First-principles data

When C12H13NO3RuSi in P-1, No. 2 is calculated with r²SCAN+rVV10, the mean Bader charge (N) is -1.30 e, the mean Bader charge (H) is 0.05 e, the mean Bader charge (Ru) is 0.90 e, the mean Bader charge (Si) is 2.93 e, the mean Bader charge (C) is 0.04 e and the mean Bader charge (O) is -1.22 e. When LaNiIn4 in Pmma, No. 51 is calculated with r²SCAN, the width of hyperbolic range is 0.00 eV and the mean interband ε2 from 800 to 2500 nm is 46. We ran r²SCAN on Y3Zn2Si3 in Cmcm, No. 63 and found that its permittivity at 633 nm (ε1) is 6.3 and its permittivity at 633 nm (ε2) is 15. When Ti2SnTaO8 in Cmmm, No. 65 is calculated with HSE, the computed least direct gap is 1.18 eV and the computed band gap with spin-orbit coupling is 1.18 eV. We ran r²SCAN+rVV10 on C18H18N2O8 in P-1, No. 2 and found that its electron effective mass is 2.00 electron masses. We ran r²SCAN on TaFe2Ni in P4/mmm, No. 123 and found that its nearest neighbours (Fe–Fe) is 2.58 Å and its nearest neighbours (Ta–Ni) is 2.58 Å. We ran r²SCAN on Mn4AsP3 in Pmm2, No. 25 and found that its magnetic moment is 0.0 μB per atom. When Hf6Ge2B in P-62m is calculated with r²SCAN, the colour CIELAB (L*) is 80, the colour CIELAB (a*) is -2, the colour CIELAB (b*) is 8 and the colour CIELAB (C*) is 8. We ran r²SCAN+rVV10 on Na2HoPuTe4 in P2/m and found that its nearest neighbours (Ho–Te) is 3.07 Å, its nearest neighbours (Pu–Te) is 3.13 Å and its nearest neighbours (Na–Te) is 3.19 Å. When SrCaAg2 in Amm2, No. 38 is calculated with r²SCAN, the plasma frequency is 4.49 eV, the rms Fermi velocity is 5.91 ×10⁵ m/s, the resistivity times mean free path is 16.1 ×10⁻¹⁶ Ω m², the lowest plasma frequency is 4.02 eV, the highest plasma frequency is 5.21 eV and the resistivity times mean free path along best axis is 12.8 ×10⁻¹⁶ Ω m². When YNb(PO4)2(SO4) in Cc is calculated with r²SCAN, the computed band gap is 3.0 eV. We ran r²SCAN + spin-orbit coupling on C16H10N4 in P-1, No. 2 and found that its r2SCAN gap with the coupling is 1.94 eV. We ran HSE on Ga2GeTe4 in I-4 and found that its computed least direct gap is 1.62 eV, its computed band gap with spin-orbit coupling is 0.59 eV and its computed least direct gap with spin-orbit coupling is 1.51 eV. When Sn3BiAs4 in Cmmm, No. 65 is calculated with r²SCAN+rVV10, the volume is 24 Å³ per atom. When K2LaIO6 in Fm-3m is calculated with r²SCAN, the electron effective mass is 0.57 electron masses. We ran r²SCAN+rVV10 on SrZrBi2 in R-3m, No. 166 and found that its wavelength (dip in reflectance) is 570 nm and its reflectance (dip in reflectance) is 32 %.